Calculated properties

Q: What does r2SCAN+rVV10 give for Li2PoBr6 in P-31m?
A: The magnetic moment is 0.00 μB per atom.

Q: What does r²SCAN give for arsenopyrite-type rhodium diphosphide in P2_1/c?
A: The magnetic moment is 0.00 μB per atom.

Task: estimate the r²SCAN result for intermetallic LaCoIn4 in Cmcm.
Answer: magnetic moment 0.00 μB per atom

Task: estimate the r²SCAN result for gold scandium oxide (AuSc3O6) in P-1.
Answer: magnetic moment 0.00 μB per atom